First-principles data

r2SCAN+rVV10 predicts that ScMoSbO6 (No. 2) has a magnetic moment of 0.00 μB per atom.